First-principles data

Zn2Hg2S3Te (Pmmm) by SevenNet-l3i5 (machine-learned potential) -> formation energy per atom -0.11 eV atom⁻¹
Ge4SSe6Te (P3m1) by BEEF-vdW (remark: doubtful: it includes the strain energy of another functional's geometry) -> formation energy per atom -0.06 eV atom⁻¹
Sc5Hf3C8 (R-3m) by HSE06 -> formation energy per atom -0.52 eV atom⁻¹
CaLaIrCo (Amm2) by PBEsol -> formation energy per atom -0.23 eV atom⁻¹